Simulation summary

Within PBEsol, CrCu8 (I4/mmm) is found to have a theoretical bandgap energy of 0.00 eV.